DFT results

According to r²SCAN with HSE06 band edges, Ti3Pd5 on GaP(001) (remark: this method failed its lab check) has a Schottky barrier Φn of 1.06 eV and a Schottky barrier Φp of 1.17 eV.
At the r²SCAN+rVV10 with HSE06 band edges level, Pnnm FeP2(101) on P4mm BaTiO3(100) shows a valence band offset ΔEv (positive if lower in BaTiO3) of 1.98 eV and a conduction band offset ΔEc (positive if lower in BaTiO3) of 0.31 eV.
At the r²SCAN+rVV10 level, a monoclinic MoO2 (10-1)/LiGa (111) junction shows an ideal work of separation of 1.03 J/m^2, a shortest nearest-neighbor distance across the interface of 1.82 Å and a CPD of 1.62 eV.
At the r²SCAN+rVV10 level, a Nb (110)/SrO2 (001) junction shows a shortest nearest-neighbor distance across the interface of 1.93 Å and an interfacial dipole of 0.91 eV.
At the r²SCAN with HSE06 band edges level, InAlAs2 (001) with a ScNi2Ga overlayer (remark: this method failed its lab check) shows a Schottky barrier Φn of 0.45 eV and a Schottky barrier Φp of 0.91 eV.
According to r²SCAN+rVV10 with HSE06 band edges, I41/a SrWO4(001) on F-43m AlP(100) has a valence band offset ΔEv (positive if lower in AlP) of -3.69 eV and a conduction band offset ΔEc (positive if lower in AlP) of -0.01 eV.
According to r²SCAN+rVV10, a Bi2Al4O9 (010)/InGaSb2 (100) [zincblende (110)] junction has an ideal work of separation of 0.25 J/m^2, a shortest nearest-neighbor distance across the interface of 2.23 Å and an interfacial dipole of -0.85 eV.
At the r²SCAN+rVV10 level, CuZn (110) on top of rock salt-type TaN (001) shows an equilibrium contact angle of 69 degrees and an interfacial spacing d of 2.08 Å.